| Crystal | Space group | Method | Result |
|---|---|---|---|
| monoclinic KYW2O8 | - | DFT-r2SCAN | effective mass m_n* for electrons 4° away from [10−1] 2.4 m_0; effective mass m_n* for electrons 21° away from [101] 3.7 m_0; electron effective mass along the b axis 21 m_0 |
| BaScO2F | P4/mmm | DFT-r2SCAN | in-plane (ab) electron effective mass 0.97 m_0; electron effective mass along c 0.80 m_0 |
| orthorhombic Sr2VO4 | - | r2SCAN+U | electron effective mass along the b axis 4.7 m_0; electron effective mass along c 31 m_0 |
| RbKNiBr4 | P21/m | r2SCAN+U+rVV10 | electron effective mass along the b axis 34 m_0 |
| Na1 O3 U1 | R3c | r2SCAN+U | in-plane (ab) electron effective mass 3.9 m_0; electron effective mass along c 3.1 m_0 |
| Cs3 O8 S2 Tl1 | P-3m1 | DFT-r2SCAN | in-plane (ab) electron effective mass 0.66 m_0; electron effective mass along c 0.54 m_0 |
| Cl1 O3 Sc1 Sr2 | P4/nmm | DFT-r2SCAN | in-plane (ab) electron effective mass 0.44 m_0; electron effective mass along c 2.4 m_0 |
| Bi1 I5 Sr4 | C2/m | r2SCAN+rVV10 | electron effective mass along the b axis 0.27 m_0; electron effective mass along c 0.36 m_0; m_e* (⊥ bc) 3.6 m_0 |
| Sb(SO4)F3 | P212121 | r2SCAN+rVV10 | electron effective mass along the b axis 0.62 m_0; electron effective mass along c 0.63 m_0; m_e*[100] 1.0 m_0 |
| Ba1 La2 O4 | Cmcm | DFT-r2SCAN | m_e*[100] 0.57 m_0; electron effective mass along the b axis 0.74 m_0; electron effective mass along c 1.2 m_0 |
| Tl3PrDy2Te6 | C2/m | r2SCAN+rVV10 | m_e*[100] 0.39 m_0; electron effective mass along the b axis 0.45 m_0; m_e* (⊥ ab) 4.1 m_0 |
| Cd2SbCl | I-42d | r2SCAN+rVV10 | in-plane (ab) electron effective mass 0.13 m_0; electron effective mass along c 0.11 m_0 |